DFT results

At the PBE0-D3(BJ)//ωB97X-D3(BJ) level, the gas-phase dissociative ionization e⁻ + SiH2F(NsBu2) → SiH2F⁺ + NsBu2 + 2 e⁻ (remark: not checked against measurements) shows a thermochemical threshold energy at 0 K of 12.15 eV.
At the RPBE//r²SCAN+rVV10 level, the etch step *Hf + *OH + HCl(g) → *Hf-Cl + H2O(g) (HCl turning OH into H2O) on aminated monoclinic HfO2(001), with 3.8 bridging NH2 and 3.8 bridging OH per nm² (1.06 nm² cell) (remark: not checked against measurements; the surface is metastable, as it has a lower form) shows an activation barrier (from the adsorbed state) of 0.29 eV and a transition-state energy (relative to the separated reactants) of 0.40 eV.
At the DLPNO-CCSD(T)/CBS//B3LYP-D4 plus ωB97M-V/SMD solvation level, the reaction of F⁻ with the Si(SiH3)3–Cl cluster model of halogen-etched Si that breaks the Si–Cl bond in water (associative pathway, 3 additional explicit waters, etchant concentration 1 mol/L) (remark: this method missed its lab check; rough, as its top isn't a saddle) shows a Gibbs energy barrier at 25 °C (largest rise from the reactants or any minimum reached first) of 43.5 kJ/mol and a log10 of the Eyring rate per bond in s⁻¹ (25 °C, 1 mol/L of etchant) of 5.2.
At the LAK on r²SCAN geometries level, c-Si (Fd-3m) at a substitutional B doping level of 9.2×10²⁰ cm⁻³ (atomic fraction 1.85%) (periodically repeated neutral dopants, lattice constants fixed at the undoped r2SCAN values, no SOC) (remark: not checked against measurements) shows a Fermi level below the valence band edge (undoped host with as many holes in jellium) of 0.283 eV.